Computed values

LaZn2PN4 [I-42m, #121]; derived from a search for surface states (r²SCAN) (remark: may differ on a face or cut of like energy); share of the crystal's semilocal gap that the face keeps: 68 %
CdAl4As4S [R3m, #160]; derived from a search for surface states (r²SCAN); share of the crystal's semilocal gap that the face keeps: 76 %
TlAgS [Pnma]; derived from a search for surface states (r²SCAN+rVV10); share of the crystal's semilocal gap that the face keeps: 95 %
Y2O2(O2) [C2/m, #12]; derived from a search for surface states (r²SCAN) (remark: may differ on a face or cut of like energy); share of the crystal's semilocal gap that the face keeps: 87 %
Sr2AuSb [Fm-3m]; derived from a search for surface states (r²SCAN); share of the crystal's semilocal gap that the face keeps: 93 %
MgZn3O4 [Cm]; derived from a search for surface states (r²SCAN); share of the crystal's semilocal gap that the face keeps: 89 %
MgCd2ZnSe4 [I-4, #82]; derived from a search for surface states (r²SCAN) (remark: may differ on a face or cut of like energy); share of the crystal's semilocal gap that the face keeps: 100 %
Mg3Hg2Se5 [I-4m2]; derived from a search for surface states (r²SCAN+rVV10); share of the crystal's semilocal gap that the face keeps: 100 %
GaAl2P3 [Cc]; derived from a search for surface states (r²SCAN) (remark: may differ on a face or cut of like energy); share of the crystal's semilocal gap that the face keeps: 73 %
Mg2HgZnSe4 [I-42m]; derived from a search for surface states (r²SCAN+rVV10) (remark: may differ on a face or cut of like energy); share of the crystal's semilocal gap that the face keeps: 96 %
orthorhombic ZnGeN2 [Pna21]; derived from a search for surface states (r²SCAN) (remark: may differ on a face or cut of like energy); share of the crystal's semilocal gap that the face keeps: 89 %
InAsSe [Pnma, #62]; derived from a search for surface states (r²SCAN+rVV10); share of the crystal's semilocal gap that the face keeps: 100 %
Mg2TaN3 [Cmc21]; derived from a search for surface states (r²SCAN); share of the crystal's semilocal gap that the face keeps: 96 %
rock-salt SrTe; derived from a search for surface states (r²SCAN+rVV10); share of the crystal's semilocal gap that the face keeps: 100 %
Cd2Nb2O7 [Fd-3m]; derived from a search for surface states (r²SCAN) (remark: a learned potential puts a cut that couldn't be used 0.16 J/m² lower; the crystal distorts in a learned potential); share of the crystal's semilocal gap that the face keeps: 69 %
thortveitite-type Sc2Ge2O7; derived from a search for surface states (r²SCAN); share of the crystal's semilocal gap that the face keeps: 92 %